Cs2Na2SeTe [P4mm, tetragonal] by SCAN -> formation energy -1.23 eV per atom
Li2CuRh3S6 [R-3, rhombohedral] by r2SCAN -> formation energy -0.79 eV per atom
HfSn3Zr4O2 [Fmmm, orthorhombic] by r2SCAN -> formation energy -1.00 eV per atom
MgCdSn2O6 [R3, rhombohedral] by PBEsol -> formation energy -1.81 eV per atom
Sc3Ir3Rh3Al2Ga [Imm2, orthorhombic] by r2SCAN+SOC -> formation energy -1.07 eV per atom
Sr6Bi3I2Br [C2/m, monoclinic] by PET-OMat-S (machine-learned potential) -> formation energy -1.30 eV per atom
CdZn2STe2 [I-4m2, tetragonal] by HSE06 -> formation energy -0.65 eV per atom
Zr3MoIn2C2 [P3m1, trigonal] by LDA (remark: doubtful: it includes the strain energy of another functional's geometry) -> formation energy -0.61 eV per atom
Sc2PSe [P4/mmm] by HSE06 (remark: doubtful: it includes the strain energy of another functional's geometry) -> formation energy -1.78 eV per atom
Ti2VSi2Ge [Cmmm, orthorhombic] by RPA@r2SCAN -> formation energy -0.36 eV per atom
Sc2CF2 [P-3m1, trigonal] by PBEsol -> formation energy -2.49 eV per atom
In3GaSe2S2 [R3m, rhombohedral] by HSE06+D3(BJ) -> formation energy -0.66 eV per atom